rhombohedral ZrMoN₂ (R3̄m), -0.75% isotropic strain within the (101̄0) plane by PBE => D(E) averaged from about 0.2 eV below to about 0.2 eV above EF 0.551 states/eV per atom, avg. Fermi velocity vF 4.599 10⁵ m/s, mean in-plane normal stress in the tension-positive convention -2.819 GPa
Heusler MgNi₂In by PBE => D(E) averaged from about 0.2 eV below to about 0.2 eV above EF 0.613 states/eV per atom, avg. Fermi velocity vF 5.662 10⁵ m/s